First-principles data

[rev-vdW-DF2] BaSr7Si16 (Pm) (remark: doubtful: it includes the strain energy of another functional's geometry): excess enthalpy over a mechanical mixture of Pnma BaSi2 and Pnma SrSi2 = 12.57 meV atom⁻¹